Ac3MgIr (#63)
functional: DFT-PBEsol
net moment: 0.00 μB/atom

Sc2TeSe2 (#71)
functional: DFT-HSE06
computed least direct gap: 2.06 eV

Ag2HgGeTe4 (#121)
functional: r2SCAN+rVV10
density: 6.56 g/cm³
energy above competing phases: 12 meV/atom
cohesive energy: 2.73 eV/atom
states at Fermi level: 0.02 per eV per atom

ZnB2O4 (C2/c)
functional: DFT-r2SCAN
energy of formation: -2.29 eV/atom

Ca7Ta16TeO48 (#8)
functional: r2SCANh
computed band gap: 1.68 eV

Na3Lu4YAg2O10 (#166)
functional: r2SCANh
energy of formation: -2.83 eV/atom

Bi4Ti9O18 (#2), neutral missing oxygen atom, at the O-rich extreme
functional: DFT-r2SCAN
defect formation energy: 5.68 eV

TiNi2Pt(112) (#63), treated as non-magnetic
functional: DFT-r2SCAN
work function: 4.46 eV